Computed values

Crystal & Space group & System & Theory & Result \\
\hline
Mg4GeSiO8 & F-43m & - & MACE-MPA-0+D3(BJ) (machine-learned potential) & lowest optical phonon at the zone centre (negative if imaginary) 197.1 cm⁻¹ \\
SrSiSb & R3 & at 1 GPa & PET-MAD-S 1.6 (machine-learned potential) & volume 29.3 Å³ per atom \\